Simulation summary

Crystal  Space group  System  Functional  Remark  Result
GeSiC3  Imm2  -  rMS-RPBEl  -  computed band gap 0.00 eV
TiZnSn  P6₃/mmc  in the unit cell of TiZnAl  LDA (VWN)  -  density of states within about 0.2 eV of the Fermi level 1.041 states/eV per atom
Si5Ge6C  Pm  at 1.5 GPa  r2SCAN  -  longest distance from C to its first shell of neighbours 2.217 Å; change in volume -1.603 %
KBa₂BiO₅  Immm  -1.5% equibiaxial strain in (010)  SG4  -  computed smallest direct gap 1.693 eV
CeNiAl₂  Cmcm  -  r2SCAN  -  computed band gap 0.00 eV
AgCuTeO4  I-4  -  HSE06  -  computed band gap 0.00 eV
ordered Ba₀.₇₅Ca₀.₂₅S  P4/mmm  in the unit cell of Ba₃CaSe₄  HSE06  -  computed smallest direct gap 3.242 eV; shear modulus (Hill average) 21.29 GPa; Young's modulus (Hill average) 50.53 GPa; elastic constant C11 56.64 GPa; elastic constant C12 13.11 GPa; elastic constant C13 13.07 GPa
CoNi₃Cu₄  Cmm2  -  r2SCAN  -  computed band gap 0.00 eV
Sn4S3Te  C2/m  -  PET-OMat-S (machine-learned potential)  without LO-TO splitting  top optical phonon 183 cm-1
LuAu₂  P6/mmm  +2.4% strain applied along the [0001] axis  PET-OMat-S (machine-learned potential)  -  energy relative to the unstrained cell 3.239 meV/atom; uniaxial stress, positive in tension 2.009 GPa
PbBeZn₂S₄  P3m1  in the unit cell of PbBeZn₂Se₄  PBEsol  doubtful: the gap is so narrow that the bands may be inverted  hole mass (harmonic mean over directions) 0.511 m_e
C₈H₆Te₂  P2₁/c  2 GPa  LDA  -  computed band gap 1.61 eV